Simulation summary

interstitial oxygen near the interface between amorphous Al2O3 and the underlying amorphous InGa3Zn2O8 (located 2.2 Å from interface 1 within a-InGa3Zn2O8, at q = +2 bonded to 1 Al + 1 In + 1 Zn, at q = -2 bonded to 2 Al + 1 Ga + 1 Zn) was studied in TASK (remark: one site in one model; a metastable level in HSE06; the glass itself may hold the carrier; includes a wider rearrangement of the stack; the defect moves or rebonds away from this site; not converged with the cell's size; the same calculation in HSE06 missed its lab check), where its (+1/0) charge transition level above the VBM of amorphous InGa3Zn2O8 equals 0.79 eV. indium on the hafnium site near the interface of a-HfO2 on a-InGa3Zn2O8 (distance to interface 2 = 1.4 Å, in a-HfO2, O coordination number 6) was studied in HISS (remark: one site in one model; a metastable level in HSE06; the same calculation in HSE06 missed its lab check), where its (0/-1) charge transition level above the VBM of amorphous InGa3Zn2O8 equals 1.38 eV.